DFT results

1. In3PAs2 [P3m1], neutral As vacancy (site 1 of 4), 48-atom cell, from the pure elements: SevenNet-0+D3(BJ) (machine-learned potential) defect formation energy 1.37 eV